Computed values

Within r2SCAN meta-GGA, Y₄CoRu [C2/c] is found to have a net magnetic moment μ of 0.02 μ_B/atom.